Simulation summary

When a surface N atom (bonded to 3 Al, and to Al of the adsorbate; 1.7 Å below the adsorbate-free surface's top heavy atom) beside the adsorbed product of the step N-H* + AlEt3 → N-AlEt2* + C2H6 on NH2/H-terminated AlN(10-10) (one NH2 on each top-layer Al, one H on each top-layer N) (adsorbate coverage of 1.08 per nm²) is calculated with r2SCAN ΔSCF on r2SCAN+rVV10 geometries (remark: its lab check passed, but had no case like this; the product may have lower forms), the core-level N 1s binding energy (from the vacuum level of the adsorbate-free surface, calibrated to one measured line) is 400.88 eV, the core-level N 1s binding-energy shift (relative to the substrate's own line) is 0.02 eV, the initial-state part of the N 1s shift (relative to the substrate's own line) is -0.01 eV and the final-state (screening) part of the N 1s shift (relative to the substrate's own line) is 0.03 eV.